DFT results

[r²SCAN+rVV10] Cl:Si(001)-2×1, reaction BH3(g) + Cl* → BH2* + HCl(g) (exchange with a surface group; the two bonds swap partners) at a surface Ge atom next to Si, simulation cell of area 2.36 nm²: equilibrium length of the product's newly created B-Ge bond = 2.04 angstrom